Computed values

According to r2SCAN+rVV10, orthorhombic ZrGe₂(001) on monoclinic CaGa₄O₇(110) (remark: this method failed a lab check: work of separation) has a work of separation of 1.58 J/m².